Calculated properties

Calculations on the (10-10) surface of CaPt2In in P63/mmc (3.9 Å film) with r2SCAN+SOC yield a surface energy σ of 1.32 J/m².

Calculations on a (100)-oriented tetragonal ZnMg$_{2}$N$_{2}$ surface in I4/mmm, #139 (film 7.8 angstroms in thickness) with PET-OMAD-S (machine-learned potential) yield a surface energy σ of 1.70 J/m².

With vdW-DF3-opt2, we obtain for a (001)-oriented orthorhombic PdRu$_{5}$Zr$_{6}$ surface in Immm, #71 (film 13.8 angstroms in thickness) (remark: doubtful: it includes the strain energy of another functional's geometry) a surface energy σ of 2.22 J/m².

Calculations on the (110) surface of PdAu8 in I4/mmm (12.2 Å film) with HSE06 (remark: doubtful: it includes the strain energy of another functional's geometry) yield a surface energy σ of 0.96 J/m².

Calculations on a (101)-oriented tetragonal AuPtW surface in P4/nmm, #129 (film 8.1 angstroms in thickness) with PBEsol yield a surface energy σ of 2.11 J/m².

Calculations on a CsIrS₂(112̄0) slab in P6₃/mmc (7.5 Å film) with r²SCAN yield a surface energy σ of 0.64 J/m².

Calculations on a (110)-oriented cubic BiInRh surface in F$\bar{4}$3m, #216 (film 6.8 angstroms in thickness) with SG4 (remark: doubtful: it includes the strain energy of another functional's geometry) yield a surface energy σ of 0.88 J/m².

With MS-B86bl, we obtain for the (100) surface of Sc3AuO6 in P-1 (6.4 Å film) (remark: doubtful: it includes the strain energy of another functional's geometry) a surface energy σ of 1.20 J/m².

With PBEsol, we obtain for a (010)-oriented orthorhombic Hg$_{4}$CdS$_{2}$Se$_{3}$ surface in Imm2, #44 (film 8.5 angstroms in thickness) a surface energy σ of 0.23 J/m².

With HSE12s, we obtain for a (11$\bar{2}$0)-oriented hexagonal SrHSBr surface in P6$_{3}$mc, #186 (film 4.7 angstroms in thickness) (remark: doubtful: it includes the strain energy of another functional's geometry) a surface energy σ of 0.26 J/m².

With WC, we obtain for a (100)-oriented tetragonal Al$_{3}$V$_{5}$ surface in I$\bar{4}$m2, #119 (film 5.5 angstroms in thickness) (remark: doubtful: it includes the strain energy of another functional's geometry) a surface energy σ of 2.51 J/m².

With LDA, we obtain for a (100)-oriented tetragonal In$_{3}$NSb$_{2}$ surface in I$\bar{4}$m2, #119 (film 8.4 angstroms in thickness) (remark: doubtful: it includes the strain energy of another functional's geometry) a surface energy σ of 0.38 J/m².

With AM05, we obtain for a (010)-oriented orthorhombic NiCo surface in Pnma, #62 (film 7.9 angstroms in thickness) (remark: doubtful: it includes the strain energy of another functional's geometry) a surface energy σ of 2.70 J/m².

Calculations on a (110)-oriented tetragonal Au$_{4}$Lu surface in I4/m, #87 (film 14.1 angstroms in thickness) with PET-MAD-S 1.6 (machine-learned potential) yield a surface energy σ of 1.15 J/m².

Calculations on a (110)-oriented cubic AlCuNiIr surface in F$\bar{4}$3m, #216 (film 8.2 angstroms in thickness) with rVV10 (remark: doubtful: it includes the strain energy of another functional's geometry) yield a surface energy σ of 1.97 J/m².

With optB88-vdW, we obtain for a (100)-oriented tetragonal NiSr$_{2}$H$_{5}$ surface in I4mm, #107 (film 10.3 angstroms in thickness) (remark: doubtful: it includes the strain energy of another functional's geometry) a surface energy σ of 0.94 J/m².